First-principles data

formula, system, method, remark, reverse activation barrier from the separately adsorbed products [eV], energy of the transition state relative to the gas-phase reactant [eV], "energy of the transition state less that on the clean surface, both relative to the gas [eV]"
elementary step H2* → 2H* on Mo(110) with a H precoverage of 10.7 × 10¹⁴ atoms/cm², 1.12 nm² cell, r2SCAN+rVV10//rev-vdW-DF2, the same calculation in rev-vdW-DF2 missed its lab check on clean surfaces' barriers; the top lies below the separated reactants or products, 1.16, -0.33, 0.12
the reaction H2* → 2 H* on Rh(111) precovered with 2.0 CH2CHCH2 per nm², 1.01 nm² cell, r2SCAN+rVV10//rev-vdW-DF2, the same calculation in rev-vdW-DF2 missed its lab check on clean surfaces' barriers; the slab's lower magnetic state isn't used, 0.69, -0.58, 0.06